First-principles data

WC predicts that cubic scandium nitride (001) (d_slab = 6.8 Å) has a surface energy of 1.4 J/m2. WC predicts that monoclinic hafnia (010) (P21/c) (d_slab = 10.3 Å) (remark: doubtful: it includes the strain energy of another functional's geometry) has a surface energy of 2.7 J/m2. DFT-PBE gives the (100) surface of AlGaN2 (P-4m2) (7.9 Å film) (remark: doubtful: it includes the strain energy of another functional's geometry) a surface energy of 2.0 J/m2. PET-OMat-S (machine-learned potential) gives zinc-blende cadmium sulphide (110) (F-43m) (d_slab = 16.5 Å) a surface energy of 0.4 J/m2. DFT-r2SCAN gives VWSi4 (110) (C2/m) (d_slab = 8.8 Å) a surface energy of 2.4 J/m2. r2SCAN+D3(BJ) predicts that the (110) surface of AlN (F-43m) (10.9 Å film) (remark: doubtful: it includes the strain energy of another functional's geometry) has a surface energy of 2.7 J/m2. PET-MAD-S 1.6 (machine-learned potential) gives the (11-20) surface of GaAl2PAs2 (P3m1) (5.9 Å film) a surface energy of 0.9 J/m2. SevenNet-0 (machine-learned potential) predicts that cubic double perovskite BYNO (110) (d_slab = 6.0 Å) has a surface energy of 1.1 J/m2. DFT (LDA) predicts that CaMn2PAs (11-20) (P3m1) (d_slab = 7.5 Å) has a surface energy of 1.4 J/m2. DFT (LDA) gives AlInGaPSb2 (110) (C2221) (d_slab = 5.7 Å) (remark: doubtful: it includes the strain energy of another functional's geometry) a surface energy of 0.7 J/m2. DFT-PBE gives the (001) surface of ReSTe (F-43m) (5.0 Å film) (remark: doubtful: it includes the strain energy of another functional's geometry) a surface energy of 0.5 J/m2. MACE-MPA-0+D3(BJ) (machine-learned potential) gives the (11-20) surface of AsP (R3m) (10.9 Å film) a surface energy of 0.8 J/m2.